Simulation summary

| formula | space group | method | result |
|---|---|---|---|
| ScAg2Al | P63/mmc | DFT (r2SCAN) | electrons per atom (filled shells, Sc 3d) 1.8; band centre from the Fermi level (filled shells, Sc 3d) -1.93 eV; electrons per atom (filled shells, Ag 4d) 9.7; band centre from the Fermi level (filled shells, Ag 4d) -5.65 eV; electrons per atom (filled shells, Al 3p) 2.7; band centre from the Fermi level (filled shells, Al 3p) -2.77 eV |
| La<sub>3</sub>Si<sub>6</sub>N<sub>11</sub> | P4bm, no. 100 | DFT (r2SCAN) | electrons per atom (filled shells, N 2p) 4.4; band centre from the valence band top (filled shells, N 2p) -3.01 eV |
| TlBi<sub>3</sub>O<sub>4</sub>Br<sub>2</sub> | Amm2, no. 38 | DFT (r2SCAN) | electrons per atom (filled shells, Tl 6s) 1.9; band centre from the valence band top (filled shells, Tl 6s) -2.99 eV; electrons per atom (filled shells, Tl 6p) 0.7; band centre from the valence band top (filled shells, Tl 6p) -2.74 eV; electrons per atom (filled shells, Bi 6s) 1.7; band centre from the valence band top (filled shells, Bi 6s) -8.96 eV |
| Mn3GeN | I4/mcm | DFT (r2SCAN) | electrons per atom (filled shells, N 2p) 4.4; band centre from the Fermi level (filled shells, N 2p) -5.94 eV |
| Y<sub>2</sub>PtCuGa<sub>4</sub> | Amm2, no. 38 | DFT (r2SCAN) | electrons per atom (filled shells, Ga 4s) 1.1; band centre from the Fermi level (filled shells, Ga 4s) -6.93 eV; electrons per atom (filled shells, Ga 4p) 2.3; band centre from the Fermi level (filled shells, Ga 4p) -3.23 eV |
| ZrNb<sub>2</sub>Pd<sub>9</sub> | I4/mmm, no. 139 | DFT (r2SCAN) | electrons per atom (filled shells, Zr 4d) 2.8; band centre from the Fermi level (filled shells, Zr 4d) -2.95 eV; electrons per atom (filled shells, Nb 4d) 4.0; band centre from the Fermi level (filled shells, Nb 4d) -3.04 eV; electrons per atom (filled shells, Pd 4d) 9.2; band centre from the Fermi level (filled shells, Pd 4d) -3.37 eV |
| CsTl2SbO4 | Pmn21 | r2SCAN+rVV10 | electrons per atom (filled shells, Cs 5p) 5.9; band centre from the valence band top (filled shells, Cs 5p) -7.94 eV; electrons per atom (filled shells, Tl 6s) 1.7; band centre from the valence band top (filled shells, Tl 6s) -3.80 eV; electrons per atom (filled shells, Tl 6p) 0.7; band centre from the valence band top (filled shells, Tl 6p) -3.11 eV |
| Co21Ga2B6 | Fm-3m | DFT (r2SCAN) | electrons per atom (filled shells, B 2p) 2.8; band centre from the Fermi level (filled shells, B 2p) -4.66 eV |
| Na(CH4ON2)Cl·H2O | C2 | r2SCAN+rVV10 | electrons per atom (filled shells, H 1s) 0.4; band centre from the valence band top (filled shells, H 1s) -6.84 eV; electrons per atom (filled shells, Cl 3p) 5.7; band centre from the valence band top (filled shells, Cl 3p) -0.88 eV |
| Cu<sub>13</sub>CrGe<sub>3</sub>S<sub>16</sub> colusite | - | DFT (r2SCAN) | electrons per atom (filled shells, Ge 4p) 2.2; electrons per atom (filled shells, S 3p) 4.8; band centre from the Fermi level (filled shells, S 3p) -4.17 eV |
| Ca<sub>2</sub>MgBi<sub>2</sub> | Cmc2<sub>1</sub>, no. 36 | r2SCAN+rVV10 | electrons per atom (filled shells, Bi 6s) 1.8; band centre from the valence band top (filled shells, Bi 6s) -10.66 eV; electrons per atom (filled shells, Bi 6p) 4.9; band centre from the valence band top (filled shells, Bi 6p) -2.06 eV |
| K2Pd3Te4 | Fmmm | r2SCAN+rVV10 | electrons per atom (filled shells, K 3p) 6.0; band centre from the valence band top (filled shells, K 3p) -14.97 eV; electrons per atom (filled shells, Pd 4d) 9.3; band centre from the valence band top (filled shells, Pd 4d) -3.07 eV; electrons per atom (filled shells, Te 5s) 1.8; band centre from the valence band top (filled shells, Te 5s) -11.58 eV |
| BaAl<sub>2</sub>Si<sub>2</sub> | P-3m1, no. 164 | DFT (r2SCAN) | electrons per atom (filled shells, Ba 5p) 5.9; band centre from the Fermi level (filled shells, Ba 5p) -13.70 eV; electrons per atom (filled shells, Al 3p) 2.0; band centre from the Fermi level (filled shells, Al 3p) -4.16 eV; electrons per atom (filled shells, Si 3p) 3.5; band centre from the Fermi level (filled shells, Si 3p) -2.46 eV |
| CaNi<sub>6</sub>In<sub>6</sub> | Immm, no. 71 | DFT (r2SCAN) | electrons per atom (filled shells, Ni 3d) 8.9; band centre from the Fermi level (filled shells, Ni 3d) -1.69 eV; electrons per atom (filled shells, In 5s) 1.2; band centre from the Fermi level (filled shells, In 5s) -5.86 eV; electrons per atom (filled shells, In 5p) 2.3; band centre from the Fermi level (filled shells, In 5p) -3.48 eV |
| Rb<sub>2</sub>GeO<sub>3</sub> | P2<sub>1</sub>/c, no. 14 | DFT (r2SCAN) | electrons per atom (filled shells, O 2p) 5.1; band centre from the valence band top (filled shells, O 2p) -1.42 eV |
| calcium acetylide-III | C2/m, no. 12 | DFT (r2SCAN) | electrons per atom (filled shells, C 2p) 3.3; band centre from the valence band top (filled shells, C 2p) -1.59 eV |
| AmZr7O16 | P1 | DFT (r2SCAN) | electrons per atom (filled shells, O 2p) 4.9; band centre from the valence band top (filled shells, O 2p) -2.84 eV |
| WNi<sub>12</sub>In<sub>3</sub> | P4/mmm, no. 123 | DFT (r2SCAN) | electrons per atom (filled shells, W 5d) 5.0; band centre from the Fermi level (filled shells, W 5d) -4.04 eV; electrons per atom (filled shells, Ni 3d) 8.9; band centre from the Fermi level (filled shells, Ni 3d) -1.95 eV; electrons per atom (filled shells, In 5s) 1.3; band centre from the Fermi level (filled shells, In 5s) -6.76 eV |
| LiTl<sub>2</sub>YbCl<sub>6</sub> | P2<sub>1</sub>/c, no. 14 | r2SCAN+rVV10 | electrons per atom (filled shells, Tl 6s) 1.9; band centre from the valence band top (filled shells, Tl 6s) -2.64 eV; electrons per atom (filled shells, Tl 6p) 0.7; electrons per atom (filled shells, Yb 5d) 2.0; electrons per atom (filled shells, Yb 4f) 13.1; band centre from the valence band top (filled shells, Yb 4f) -1.84 eV |
| TiNb5Sn2 | P-4m2 | DFT (r2SCAN) | electrons per atom (filled shells, Ti 3d) 2.8; band centre from the Fermi level (filled shells, Ti 3d) -1.29 eV; electrons per atom (filled shells, Nb 4d) 4.3; band centre from the Fermi level (filled shells, Nb 4d) -1.77 eV; electrons per atom (filled shells, Sn 5s) 1.2; band centre from the Fermi level (filled shells, Sn 5s) -8.31 eV |
| YSc<sub>2</sub>N<sub>3</sub> | P-3m1, no. 164 | DFT (r2SCAN) | electrons per atom (filled shells, Y 4d) 1.5; band centre from the valence band top (filled shells, Y 4d) -2.46 eV; electrons per atom (filled shells, Sc 3d) 1.4; band centre from the valence band top (filled shells, Sc 3d) -2.33 eV; electrons per atom (filled shells, N 2p) 4.2; band centre from the valence band top (filled shells, N 2p) -2.26 eV |
| TlBiCd2O6 | P21/c | DFT (r2SCAN) | electrons per atom (filled shells, Bi 6p) 1.1; band centre from the valence band top (filled shells, Bi 6p) -3.76 eV; electrons per atom (filled shells, Cd 4d) 9.9; band centre from the valence band top (filled shells, Cd 4d) -6.26 eV; electrons per atom (filled shells, O 2p) 5.1; band centre from the valence band top (filled shells, O 2p) -1.90 eV |
| Y<sub>2</sub>Zn<sub>7</sub>In | P-4m2, no. 115 | DFT (r2SCAN) | electrons per atom (filled shells, Y 4d) 2.6; band centre from the Fermi level (filled shells, Y 4d) -1.87 eV; electrons per atom (filled shells, Zn 3d) 10; band centre from the Fermi level (filled shells, Zn 3d) -7.44 eV; electrons per atom (filled shells, In 5s) 1.4; band centre from the Fermi level (filled shells, In 5s) -6.09 eV |
| HfTaFe | I4mm, no. 107 | DFT (r2SCAN) | electrons per atom (filled shells, Hf 5d) 3.2; band centre from the Fermi level (filled shells, Hf 5d) -2.00 eV; electrons per atom (filled shells, Ta 5d) 4.0; band centre from the Fermi level (filled shells, Ta 5d) -2.12 eV; electrons per atom (filled shells, Fe 3d) 6.9; band centre from the Fermi level (filled shells, Fe 3d) -1.86 eV |